Simulation summary

rhombohedral Ni$_{3}$Au$_{2}$In$_{2}$ (0001) (No. 166), 20.0 Å thin film by LDA -> density of states within about 0.2 eV of the Fermi level 0.546 states/eV per atom
rhombohedral Sc$_{2}$AsPO$_{6}$ (No. 160) by SOGGA11 -> mean electronic relative permittivity 3.505, long-wavelength refractive index (mean over directions) 1.872, birefringence (extraordinary less ordinary index) -0.145
orthorhombic Y$_{2}$Al$_{3}$ (No. 63) by r2SCAN -> volume 22.4 Å³/atom
tetragonal Zr$_{4}$Ru$_{5}$Ga (No. 123), neutral gallium vacancy, 40-site supercell, all Δμ = 0 relative to the elemental phases by r2SCAN+SOC (remark: doubtful: it includes the strain energy of another functional's geometry) -> formation energy 3.21 eV
hexagonal Fe$_{2}$Si (diiron silicide) (No. 189) by r2SCAN -> lattice constant a 6.337 Å, lattice constant c 2.985 Å
Hf4NiAl (P4/mcc), (101) surface, 4.1 Å film by HSE06 -> work function 3.73 eV
tetragonal V$_{5}$GaAl$_{2}$ (100) (No. 139), 9.1 Å thin film by BEEF-vdW -> work function 4.61 eV
orthorhombic Nb$_{6}$Mo$_{2}$CoNi$_{3}$Cu$_{4}$ (No. 42) by r2SCAN -> density 8.905 g/cm³, mean distance to the nearest neighbour 2.579 Å, lattice constant a 9.028 Å, lattice constant b 9.064 Å, lattice constant c 11.29 Å, mean distance from Co to its 14 nearest neighbours 2.808 Å
tetragonal Mg$_{2}$ZnN$_{2}$ (100) (No. 139), 7.8 Å thin film by PET-OMAD-S (machine-learned potential) -> surface energy 1.70 J/m2
NbW$_{2}$Mo, slab model of the (010) surface, approximately 9 Å thick, indexed in the unit cell of the ordered structure by MGGAC -> density of states within about 0.2 eV of the Fermi level 0.642 states/eV per atom
La2OSe2 (Cmc21) by optPBE-vdW (remark: doubtful: it includes the strain energy of another functional's geometry) -> formation energy -2.65 eV/atom
tetragonal Zr$_{2}$FeSi$_{2}$ (100) (No. 127), 12.3 Å thin film by LDA -> density of states within about 0.2 eV of the Fermi level 0.695 states/eV per atom